Simulation summary

Task: estimate the r2SCAN meta-GGA result for an IrV gate electrode on alumina (remark: a learned potential made the glass; this method failed a lab check: effective work function on HfO₂).
Answer: effective work function (EWF) 4.236 eV

Task: estimate the r2SCAN meta-GGA result for crystalline WC on amorphous ZrO2 (remark: a learned potential made the glass; this method failed its lab check).
Answer: effective work function (EWF) 4.172 eV

Task: estimate the r2SCAN meta-GGA result for a crystalline Nb₃Ru gate electrode on alumina (remark: a learned potential made the glass; this method failed its lab check).
Answer: effective work function (EWF) 3.881 eV

Task: estimate the r2SCAN meta-GGA result for Lu3Sn on amorphous SiO2 (remark: a learned potential made the glass).
Answer: effective work function (EWF) 3.502 eV and work function of the separated electrode 3.023 eV